Computed values

crystalline Nb3Ru on amorphous Al2O3 by DFT (r2SCAN) (remark: a learned potential made the glass; this method failed its lab check) → effective work function of the metal on the dielectric 3.881 eV
AlPt on amorphous Al2O3 by DFT (r2SCAN) (remark: a learned potential made the glass; this method failed a lab check: effective work function on HfO₂) → effective work function of the metal on the dielectric 4.288 eV
crystalline V₃YN₄ gate on amorphous HfO₂, with 7 interfacial O atoms per nm² by DFT (r2SCAN) (remark: a learned potential made the glass; this method failed its lab check) → effective work function of the metal on the dielectric 3.801 eV
PdTa gate on amorphous SiO₂ by DFT (r2SCAN) (remark: a learned potential made the glass) → effective work function of the metal on the dielectric 4.371 eV, work function of the metal surface exposed by separating the interface 4.300 eV, work of separation W_sep without relaxation 1.081 J m-2
largely disordered NiSc gate on amorphous ZrO₂, with 4.5 interfacial O atoms per nm² by DFT (r2SCAN) (remark: a learned potential made the glass; this method failed its lab check) → effective work function of the metal on the dielectric 3.473 eV
largely disordered Tl₃Ag gate on amorphous ZrO₂ by DFT (r2SCAN) (remark: a learned potential made the glass; this method failed its lab check) → effective work function of the metal on the dielectric 3.899 eV
largely disordered Ni₃Nb gate on amorphous HfO₂, with 7 interfacial O atoms per nm² by DFT (r2SCAN) (remark: a learned potential made the glass; this method failed its lab check) → effective work function of the metal on the dielectric 4.538 eV
largely disordered Pt₃Y gate on amorphous HfO₂, with 4.5 interfacial O atoms per nm² by DFT (r2SCAN) (remark: a learned potential made the glass; this method failed its lab check) → effective work function of the metal on the dielectric 5.133 eV
crystalline Zr₃TaC₄ gate on amorphous Al₂O₃, with 4.5 interfacial O atoms per nm² by DFT (r2SCAN) (remark: a learned potential made the glass; this method failed its lab check) → effective work function of the metal on the dielectric 3.579 eV
crystalline W₃TiC₄ gate on amorphous HfSiO₄, with 7 interfacial O atoms per nm² by DFT (r2SCAN) (remark: a learned potential made the glass; this method failed its lab check) → effective work function of the metal on the dielectric 4.896 eV
crystalline Cr gate on amorphous HfO₂ by DFT (r2SCAN) (remark: a learned potential made the glass; this method failed its lab check) → effective work function of the metal on the dielectric 4.034 eV
Ag₃Sb gate on amorphous Al₂O₃ by DFT (r2SCAN) (remark: a learned potential made the glass; this method failed a lab check: effective work function on HfO₂) → effective work function of the metal on the dielectric 4.450 eV
Au3W on amorphous Al2O3 by DFT (r2SCAN) (remark: a learned potential made the glass; this method failed a lab check: effective work function on HfO₂) → effective work function of the metal on the dielectric 4.830 eV
crystalline Hf₃Ta gate on amorphous HfO₂, with 7 interfacial O atoms per nm² by DFT (r2SCAN) (remark: a learned potential made the glass; this method failed its lab check) → effective work function of the metal on the dielectric 3.528 eV
CoTc gate on amorphous ZrO₂ by DFT (r2SCAN) (remark: a learned potential made the glass; this method failed a lab check: effective work function on HfO₂) → effective work function of the metal on the dielectric 4.320 eV
AlCd gate on amorphous Al₂O₃ by DFT (r2SCAN) (remark: a learned potential made the glass; this method failed a lab check: effective work function on HfO₂) → effective work function of the metal on the dielectric 3.680 eV